1. Al diffusion along the Σ19 (331)[1-10] symmetric tilt grain boundary in fcc Cu: RPBE (remark: the same calculation in r2SCAN missed its lab check) energy of the substitutional Al above the most stable state of Al there 0.00 eV, energy of the pair of substitutional Al and a vacancy on Cu sites above the most stable state of Al there 0.64 eV, energy of the Al interstitial or interstitialcy above the most stable state of Al there 0.70 eV
2. Al diffusion along the coincidence interface of Rh(111) with Al-terminated α-Al2O3(0001), 3:1 coincidence cell, rotation angle 30°, Al₂O₃ strained by -2.2% and -2.2%: PBEsol (remark: the same calculation in r2SCAN missed its lab check; an idealized interface; the cell's two interfaces act on each other across the thin layer) energy of the substitutional Al above the most stable state of Al there 0.00 eV, energy of the pair of substitutional Al and a vacancy on Rh sites above the most stable state of Al there 0.42 eV, energy of the Al interstitial or interstitialcy above the most stable state of Al there 0.57 eV